Calculated properties

DFT-r2SCAN predicts that the Mn_Ga–Si_Ga complex in GaN (charge 0, Cs symmetry, local vibrational mode: the 7th highest of 8, in a phonon gap) (remark: its lab check passed, but had no case like this) has a harmonic vibrational frequency shift on substituting ³⁰Si for the defect's ²⁸Si of -5.9 1/cm.